Simulation summary

| formula | space group | system | method | remark | result |
|---|---|---|---|---|---|
| LaPt<sub>4</sub>Zn | #216 | Cu<sub>Pt</sub>, 1-in-16 replacement | PBEsol | - | density of states within about 0.4 eV of the Fermi energy 0.383 states/eV per atom |
| Nb<sub>6</sub>AlGa | #200 | - | r2SCAN | - | cell volume per atom 17.3 A^3/atom |
| In<sub>2</sub>AsSb | #1 | Sn<sub>Sb</sub> (site 1 of 2), 1-in-8 replacement | PET-OMat-S (machine-learned potential) | - | energy of substitution 0.67 eV |
| Mn<sub>5</sub>FeCo<sub>6</sub> | #65 | - | r2SCAN | - | cell parameter a 4.019 Å; b lattice parameter 12.05 Å; cell parameter along the c axis 5.678 Å; crystal density 8.261 g/cm³; mean NN distance 2.451 Å; shortest interatomic distance 2.444 Å |
| (110) Fe<sub>3</sub>Co<sub>2</sub>Pt<sub>4</sub>Ni surface | #25 | t<sub>film</sub> = 8.6 Å | HSE06 | - | WF 4.77 eV |
| (11-20) FrLuS<sub>2</sub> surface | #166 | t<sub>film</sub> = 9.9 Å | LDA | - | E<sub>vac</sub> − E<sub>VBM</sub> 4.08 eV |
| Pu | Fddd | (010) surface, 9.7 Å film | HSE06 | doubtful: it includes the strain energy of another functional's geometry | surface formation energy 1.89 J/m² |
| Cu<sub>2</sub>AlGaO<sub>4</sub> | #44 | - | r2SCAN | - | effective mass of electrons 0.57 m0 |
| TaCo<sub>8</sub> | #139 | - | LDA | - | total magnetic moment per atom 1.06 μB/atom |
| Hf<sub>2</sub>TaSn<sub>2</sub>Se<sub>10</sub> | #12 | two-dimensional (2D) nanosheet, 2-layer | rVV10 | doubtful: the cells may differ in a second way, such as a distortion that only some of them made, so their differences needn't come from the stated change | WF 5.67 eV |
| Ta<sub>8</sub>BP<sub>3</sub> | #89 | - | PBEsol | - | cell volume per atom 14.8 A^3/atom |
| HfSnS<sub>4</sub> | #12 | As<sub>S</sub> (next to 2 Hf and 1 Sn), 1-in-24 replacement | rVV10 | doubtful: the moment doesn't fit the electron count, so bands are partly filled on this k-mesh | net spin magnetisation per cell 1.223 μB; max. atomic spin moment m<sub>s</sub> 0.454 μB |
| Ti<sub>2</sub>V<sub>2</sub>GaS<sub>8</sub> | #44 | - | PBEsol | - | formation energy -1.17 eV per atom |
| (100) SrInP surface | #62 | t<sub>film</sub> = 14.8 Å | PBEsol | - | surface formation energy 0.82 J/m² |
| CaIn2Ge2 | P-3m1 | (11-20) surface, 4.4 Å film | r2SCAN | - | EA 3.89 eV |
| CaPt<sub>2</sub>AuO<sub>6</sub> | #12 | C<sub>O</sub> (3-fold site), 1-in-18 replacement | LDA | - | density of states within about 0.4 eV of the Fermi energy 0.295 states/eV per atom |